First-principles data

a freestanding (010)-oriented HfO2 thin film 6 cation layers thick, cut from the ferroelectric orthorhombic Pca2_1 phase (polar axis [001], HF-covered surfaces (2 HF/26 Å² each)) was studied in r²SCAN+rVV10 (remark: not checked against measurements), where its percentage change from bulk in the separation of cation layers 1 and 2 (labelled from the surface inwards, mean of upper and lower faces) equals -0.3 %, its percentage change from bulk in the separation of cation layers 2 and 3 (labelled from the surface inwards, mean of upper and lower faces) equals 0.1 % and its percentage change from bulk in the separation of cation layers 3 and 4 (labelled from the surface inwards, mean of upper and lower faces) equals 0.0 %.
Within r²SCAN+rVV10, a free-standing (111) film of 5 cation layers cut from monoclinic (P21/c) ZrO2 (with 1 × (O replaced by 2 Cl) on each face per 49 Å² cell) (remark: not checked against measurements) is found to have a cation layer 1–2 spacing change vs. bulk (layer 1 on the higher-E_vac side) of 0.1 %, a cation layer 2–3 spacing change vs. bulk (layer 1 on the higher-E_vac side) of 0.4 %, a cation layer 3–4 spacing change vs. bulk (layer 1 on the higher-E_vac side) of 0.0 % and a cation layer 4–5 spacing change vs. bulk (layer 1 on the higher-E_vac side) of 0.0 %.
a free-standing (001) film of 6 cation layers cut from monoclinic (P21/c) Hf0.5Zr0.5O2 (Hf and Zr in alternate planes, with 2 × (O added as a peroxide) on each face per 27 Å² cell) was studied in r²SCAN+rVV10 (remark: not checked against measurements), where its cation layer 1–2 spacing change vs. bulk (layer 1 on the higher-E_vac side) equals 1.3 %, its cation layer 2–3 spacing change vs. bulk (layer 1 on the higher-E_vac side) equals 1.2 %, its cation layer 3–4 spacing change vs. bulk (layer 1 on the higher-E_vac side) equals 1.1 %, its cation layer 4–5 spacing change vs. bulk (layer 1 on the higher-E_vac side) equals 1.3 % and its cation layer 5–6 spacing change vs. bulk (layer 1 on the higher-E_vac side) equals 0.9 %.